Relaxed structures from a DFT study of the aqueous equilibrium [Fe(C6H4O2)(H2O)4] ⇌ [Fe(C6H4O2)(OH)(H2O)2]⁻ + H2O + H⁺; ligand, in any protonation state: catecholate

They can include metastable forms and fragments. Learned potentials proposed many of the starting structures.

A dissolved species (6 C, 1 Fe, 9 H and 5 O atoms, charge -1, quintet), relaxed in B3LYP-D4 in a continuum of water:
21
pbc="F F F"
Fe -1.007 0.633 1.42
O -0.435 1.08 -0.466
C 0.141 0.054 -1.108
C 0.542 0.115 -2.45
C 1.144 -0.99 -3.079
C 1.348 -2.17 -2.361
C 0.952 -2.252 -1.014
C 0.35 -1.16 -0.364
O -0.035 -1.178 0.91
H 0.377 1.046 -3.002
H 1.45 -0.918 -4.127
H 1.815 -3.036 -2.842
H 1.11 -3.175 -0.446
O -2.638 0.108 2.351
O 0.591 1.112 2.853
O -1.536 2.845 1.715
H -2.767 -0.85 2.395
H 0.399 1.751 3.558
H -0.756 3.418 1.787
H 0.998 0.35 3.294
H -2.044 3.216 0.976

A dissolved species (6 C, 1 Fe, 7 H and 4 O atoms, charge -1, quintet), relaxed in B3LYP-D4 in a continuum of water:
18
pbc="F F F"
Fe 1.016 1.712 -1.149
O -0.427 0.377 -1.549
C -0.5 -0.571 -0.603
C -1.425 -1.624 -0.633
C -1.455 -2.585 0.393
C -0.553 -2.499 1.457
C 0.384 -1.451 1.502
C 0.428 -0.482 0.489
O 1.297 0.536 0.475
H -2.128 -1.682 -1.47
H -2.185 -3.399 0.352
H -0.571 -3.244 2.258
H 1.094 -1.377 2.331
O 1.912 2.638 -2.559
O 0.457 3.423 0.128
H 2.701 3.146 -2.323
H 0.28 3.155 1.045
H -0.327 3.926 -0.146

A dissolved species (6 C, 1 Fe, 9 H and 5 O atoms, charge -1, quintet), relaxed in B3LYP-D4 in a continuum of water:
21
pbc="F F F"
Fe 2.397 -0.898 0.063
O 0.981 0.075 0.991
C -0.291 0.386 0.746
C -0.988 1.234 1.634
C -2.315 1.613 1.415
C -2.997 1.147 0.287
C -2.334 0.295 -0.604
C -1.007 -0.096 -0.393
O -0.414 -0.901 -1.332
H -0.446 1.601 2.51
H -2.813 2.277 2.128
H -4.034 1.436 0.099
H -2.845 -0.09 -1.491
O 4.284 -1.126 0.296
O 1.322 -2.539 -0.526
O 2.115 -0.005 -1.966
H 1.142 -0.136 -2.042
H 4.721 -0.499 0.89
H 1.059 -3.102 0.216
H 2.248 0.956 -1.993
H 0.215 -1.627 -0.929

A dissolved species (6 C, 1 Fe, 5 H and 3 O atoms, charge -1, quintet), relaxed in B3LYP-D4 in a continuum of water:
15
pbc="F F F"
Fe 0.799 2.641 -0.242
O -0.804 1.646 0.273
C -0.583 0.319 0.192
C -1.549 -0.646 0.501
C -1.247 -2.014 0.392
C 0.022 -2.421 -0.028
C 1.002 -1.463 -0.341
C 0.716 -0.097 -0.236
O 1.607 0.874 -0.518
H -2.54 -0.316 0.828
H -2.011 -2.757 0.637
H 0.258 -3.485 -0.115
H 1.999 -1.771 -0.671
O 1.462 4.378 -0.444
H 0.871 5.113 -0.228

A dissolved species (6 C, 1 Fe, 9 H and 5 O atoms, charge -1, quintet), relaxed in B3LYP-D4 in a continuum of water:
21
pbc="F F F"
Fe -1.017 1.301 0.732
O 0.396 1.238 -0.838
C 1.047 0.078 -0.834
C 2.108 -0.226 -1.705
C 2.754 -1.474 -1.661
C 2.345 -2.44 -0.739
C 1.286 -2.158 0.145
C 0.63 -0.92 0.116
O -0.382 -0.608 0.937
H 2.424 0.535 -2.426
H 3.577 -1.683 -2.351
H 2.842 -3.414 -0.698
H 0.957 -2.908 0.873
O -0.645 3.017 1.576
O -2.735 0.728 2.151
O -2.661 1.486 -0.711
H -1.218 3.228 2.326
H -2.442 0.549 3.058
H -3.417 1.412 2.243
H -2.402 1.322 -1.632
H -3.448 0.937 -0.562

A dissolved species (6 C, 1 Fe, 7 H and 4 O atoms, charge -1, quintet), relaxed in B3LYP-D4 in a continuum of water:
18
pbc="F F F"
Fe 0.036 -2.257 0.14
O -1.358 -0.881 -0.261
C -0.923 0.36 0.003
C -1.693 1.511 -0.217
C -1.183 2.787 0.078
C 0.106 2.919 0.601
C 0.892 1.776 0.832
C 0.402 0.494 0.541
O 1.104 -0.629 0.736
H -2.702 1.396 -0.627
H -1.799 3.673 -0.103
H 0.51 3.909 0.833
H 1.903 1.871 1.242
O 1.17 -2.521 -1.726
O -0.181 -4.047 0.775
H 0.633 -4.506 1.027
H 2.134 -2.554 -1.616
H 0.948 -3.302 -2.259

A dissolved species (6 C, 1 Fe, 9 H and 5 O atoms, charge -1, quintet), relaxed in B3LYP-D4 in a continuum of water:
21
pbc="F F F"
Fe -0.02 -2.067 1.201
O -2.136 1.643 -0.706
C -0.768 1.678 -0.805
C -0.121 2.714 -1.47
C 1.281 2.718 -1.554
C 2.011 1.682 -0.966
C 1.355 0.639 -0.294
C -0.049 0.611 -0.197
O -0.76 -0.33 0.414
H -0.716 3.512 -1.922
H 1.792 3.531 -2.077
H 3.103 1.678 -1.025
H 1.929 -0.169 0.169
O 0.52 -3.298 -0.19
O -2.125 -2.513 1.681
O 0.808 -1.695 2.908
H -2.41 -3.441 1.663
H 1.477 -2.331 3.198
H -0.075 -3.352 -0.951
H -2.333 0.827 -0.201
H -2.762 -2.037 1.123

A dissolved species with 12 outer waters (6 C, 1 Fe, 33 H and 17 O atoms, charge -1, quintet), relaxed in B3LYP-D4 in a continuum of water:
57
pbc="F F F"
Fe -0.086 -0.327 0.203
O 0.464 0.225 -1.68
C 1.045 -0.755 -2.4
C 1.395 -0.601 -3.747
C 2.004 -1.652 -4.451
C 2.262 -2.865 -3.807
C 1.912 -3.034 -2.458
C 1.301 -1.995 -1.742
O 0.953 -2.094 -0.447
H 1.19 0.355 -4.237
H 2.274 -1.516 -5.502
H 2.738 -3.687 -4.349
H 2.112 -3.979 -1.946
O -1.767 -0.94 0.997
O 1.498 0.173 1.589
O -0.809 1.832 0.453
H -1.953 -1.901 0.986
H 1.185 0.332 2.526
H 0.004 2.364 0.623
H 2.154 -0.565 1.618
H -1.146 2.14 -0.402
O -2.304 2.614 2.648
H -2.345 1.732 3.081
H -1.899 2.395 1.779
O 1.712 2.878 0.892
H 1.897 1.94 1.116
H 1.761 2.913 -0.098
O 0.291 3.448 3.383
H -0.653 3.271 3.164
H 0.752 3.412 2.522
O -0.972 3.819 -2.567
H -1.405 2.926 -2.553
H -1.406 4.322 -1.862
O -2.37 -3.736 1.02
H -1.459 -4.077 0.829
H -2.551 -4.002 1.934
O -2.028 -0.042 3.436
H -1.96 -0.44 2.504
H -2.584 -0.642 3.954
O -3.56 0.329 -0.508
H -2.911 -0.159 0.086
H -3.877 1.069 0.029
O 1.529 2.703 -1.84
H 1.187 1.768 -1.81
H 0.728 3.217 -2.085
O -1.879 1.241 -2.557
H -2.514 0.944 -1.863
H -1.015 0.824 -2.296
O 2.983 -2.091 1.241
H 2.271 -2.185 0.542
H 3.807 -1.949 0.751
O 0.154 -4.479 0.334
H 0.495 -3.581 0.038
H 0.72 -4.731 1.079
O 0.552 0.723 4.024
H -0.381 0.419 3.914
H 0.507 1.701 3.913

A dissolved species with 12 outer waters (6 C, 1 Fe, 33 H and 17 O atoms, charge -1, quintet), relaxed in B3LYP-D4 in a continuum of water:
57
pbc="F F F"
Fe -0.396 -0.04 0.693
O 0.44 0.178 -1.166
C 0.778 -0.987 -1.765
C 1.285 -1.043 -3.068
C 1.645 -2.273 -3.643
C 1.497 -3.453 -2.909
C 0.996 -3.407 -1.599
C 0.636 -2.186 -1.01
O 0.187 -2.086 0.251
H 1.4 -0.112 -3.63
H 2.039 -2.301 -4.662
H 1.774 -4.414 -3.35
H 0.886 -4.324 -1.012
O -2.218 -0.389 1.411
O 0.935 0.021 2.344
O -0.664 2.154 0.86
H -2.421 -1.337 1.35
H 1.293 0.855 2.737
H 0.175 2.667 0.768
H 1.658 -0.646 2.276
H -1.299 2.508 0.182
O 2.482 -2.121 1.687
H 1.625 -2.253 1.202
H 3.081 -1.775 0.987
O -2.344 0.254 3.973
H -2.334 -0.007 2.999
H -3.281 0.314 4.21
O -1.165 2.72 3.53
H -1.095 2.607 2.554
H -1.593 1.877 3.813
O 2.746 1.423 -0.827
H 1.847 1.008 -0.992
H 3.037 1.755 -1.69
O -3.82 0.572 -0.418
H -4.73 0.597 -0.088
H -3.251 0.229 0.348
O 3.962 -1.076 -0.471
H 3.553 -1.585 -1.189
H 3.59 -0.171 -0.581
O 1.798 3.368 0.799
H 1.935 4.257 0.439
H 2.25 2.74 0.178
O 1.617 2.434 3.423
H 1.771 2.881 2.563
H 0.661 2.593 3.607
O -2.18 -3.214 0.399
H -2.135 -4.181 0.422
H -1.23 -2.891 0.379
O -3.03 -1.75 -1.862
H -3.363 -0.933 -1.432
H -2.76 -2.32 -1.11
O -2.457 2.882 -1.024
H -1.877 2.599 -1.773
H -3.038 2.102 -0.853
O -0.68 1.896 -2.871
H -0.226 1.268 -2.24
H 0.01 2.515 -3.15

A dissolved species with 12 outer waters (6 C, 1 Fe, 35 H and 18 O atoms, charge -1, quintet), relaxed in B3LYP-D4 in a continuum of water:
60
pbc="F F F"
Fe -0.486 -0.001 0.74
O 1.44 -0.669 1.267
C 2.211 -1.01 0.216
C 3.544 -1.419 0.355
C 4.313 -1.759 -0.77
C 3.745 -1.693 -2.045
C 2.409 -1.291 -2.199
C 1.625 -0.952 -1.085
O 0.347 -0.556 -1.18
H 3.975 -1.467 1.359
H 5.352 -2.074 -0.642
H 4.336 -1.955 -2.927
H 1.958 -1.238 -3.194
O -2.292 0.643 0.075
O 0.37 2.134 0.559
O -0.783 0.397 2.914
O -1.449 -1.955 1.272
H -2.249 1.542 -0.286
H 0.447 2.531 1.457
H -0.274 2.677 0.049
H -1.689 0.269 3.29
H -0.473 1.28 3.195
H -0.779 -2.505 1.733
H -1.893 -2.52 0.596
O -1.387 3.171 -1.292
H -1.363 4.099 -1.57
H -0.804 2.682 -1.928
O -3.271 -0.9 -1.866
H -2.524 -1.047 -2.492
H -2.891 -0.297 -1.158
O -0.992 -1.515 -3.3
H -0.699 -0.924 -4.025
H -0.463 -1.206 -2.513
O 2.716 0.898 2.97
H 2.924 0.368 3.754
H 2.24 0.27 2.346
O 0.367 1.627 -2.701
H 0.298 0.8 -2.137
H 1.206 2.027 -2.385
O 0.746 2.708 3.207
H 1.555 2.129 3.243
H 0.955 3.519 3.692
O -4.457 0.226 1.434
H -3.617 0.402 0.885
H -4.827 -0.595 1.077
O 0.825 -2.904 2.58
H 1.128 -2.044 2.17
H 0.75 -2.718 3.528
O -2.88 -3.281 -0.65
H -3.708 -3.622 -0.28
H -3.126 -2.432 -1.11
O 0.018 0.437 -5.123
H 0.247 0.947 -4.305
H 0.868 0.145 -5.484
O 2.553 2.437 -1.101
H 1.849 2.349 -0.415
H 2.818 3.368 -1.068
O -3.298 -0.104 3.841
H -3.8 0.006 2.988
H -3.66 0.567 4.439

A dissolved species with 12 outer waters (6 C, 1 Fe, 35 H and 18 O atoms, charge -1, quintet), relaxed in B3LYP-D4 in a continuum of water:
60
pbc="F F F"
Fe 0.404 -0.01 0.613
O 2.354 -0.761 0.744
C 2.824 -1.18 -0.449
C 4.182 -1.417 -0.689
C 4.622 -1.862 -1.948
C 3.694 -2.074 -2.971
C 2.328 -1.843 -2.743
C 1.87 -1.397 -1.493
O 0.584 -1.161 -1.216
H 4.896 -1.248 0.123
H 5.686 -2.041 -2.12
H 4.027 -2.422 -3.953
H 1.596 -2.015 -3.537
O -1.361 0.841 0.231
O 1.325 1.982 -0.043
O 0.698 0.418 2.763
O -0.484 -2.167 1.08
H -1.351 1.205 -0.667
H 2.286 2.003 0.083
H 0.965 2.757 0.463
H 0.091 1.031 3.252
H 1.608 0.768 2.874
H 0.253 -2.588 1.587
H -0.241 -2.282 0.136
O 0.202 4.067 1.298
H 0.149 4.851 0.731
H -0.732 3.792 1.444
O -2.195 2.781 1.746
H -3.171 2.673 1.744
H -1.864 2.027 1.152
O -3.109 -2.588 1.739
H -2.15 -2.527 1.508
H -3.415 -3.409 1.325
O 0.153 2.308 -2.614
H 0.597 2.177 -1.75
H -0.292 1.448 -2.796
O 1.894 -2.902 2.262
H 1.941 -2.658 3.199
H 2.168 -2.08 1.765
O -3.594 -0.797 -2.342
H -3.717 -0.611 -1.375
H -4.24 -0.23 -2.79
O -1.066 2.03 4.063
H -1.537 2.369 3.253
H -0.643 2.808 4.455
O -0.48 -1.307 -5.539
H -0.643 -0.923 -4.64
H 0.302 -1.867 -5.426
O -0.965 -0.202 -3.088
H -0.377 -0.627 -2.387
H -1.892 -0.383 -2.807
O 3.432 0.966 2.409
H 4.044 0.52 3.012
H 3.173 0.273 1.734
O -3.728 -0.256 0.339
H -2.796 0.137 0.323
H -3.63 -1.097 0.841
O -4.876 1.931 1.542
H -4.543 1.082 1.154
H -5.256 1.684 2.398
